DFT results

transition-state theory on rev-vdW-DF2//r2SCAN+rVV10 (no better than guessing on published processes) run on bare Mo(110) versus 4H-SiC(0001), with one H on each top Si atom, initial uptake of MoO2Cl2 with no inhibitor, precursor at 10 Pa (remark: this method missed its lab check on sticking probabilities; first steps on ideal surfaces, not a film's selectivity; this approach missed its lab check on selectivity; uptake on Mo(110) may be too high) finished: log10 of the uptake rate on Mo(110) over that on H-terminated SiC (250 °C) = 13.7